Computed values

rutile SnO2(110) fluorinated to a coverage of 9.3 F atoms/nm², reaction Sn(CH3)2* + F* + CH4(g) → Sn(CH3)3* + HF(g) at a top Sn atom (originally bonded to 5 O and 1 F), cell area 1.29 nm² | HSE06-D3(BJ)//r2SCAN+rVV10 (remark: not checked against measurements; a state may be metastable; sensitive to the slab's thickness) | reaction energy for uptake of the ligand 1.25 eV
HfZrO4 in Pc, Rh atom occupying a Hf lattice site, overall spin moment 2 μB when the defect charge is +1, 1 μB when it is 0 | r2SCAN (remark: this method missed its lab check) | (0/+1) CTL above the VBM 0.65 eV | (0/+1) CTL below the CBM 3.82 eV
BiSbTe3 in P2/m, interstitial Ni, an ordered alloy, with the pure elements as reservoirs | rev-vdW-DF2 with HSE06 band edges (remark: an unsure finite-size correction; a lower state may be missing; not checked against measurements) | defect formation energy at mid-gap 0.59 eV | favoured charge state with the Fermi energy at the middle of the band gap 0.00 e
Ti5Si3 in P6_3/mcm, nitrogen trapped by the silicon vacancy, N coordinated by 4 Ti, vacancy formation energy included, N referenced to N2 gas and removed Si to elemental Si | PBEsol on rescaled r2SCAN geometries (remark: not checked against measurements; a site further from the vacancy may bind it more) | solution energy without ZPE correction 1.07 eV | ΔE_sol (with r2SCAN ZPE correction) 1.05 eV